Simulation summary

PBEsol ΔSCF on r2SCAN+rVV10 geometries gives a surface Ta atom (bonded to 10 Ta, and to Cl and Al of the adsorbate; 0.1 Å above the adsorbate-free surface's top heavy atom; one of 2 alike) beside the adsorbed product of the step AlCl3 → AlCl2* + Cl* on Ta(110) (clean surface) (coverage 0.81 per nm²) (remark: its lab check passed, but had no case like this; the product may have lower forms) a Ta 4f7/2 BE (vs. E_F, one-point calibration to experiment) of 22.06 eV and a Ta 4f7/2 core-level shift with respect to the substrate line of 0.50 eV.